DFT results

monoclinic TaOI2 in C2/m, nanosheet, 1 layer
functional: r2SCAN+D3(BJ)
EA: 4.04 eV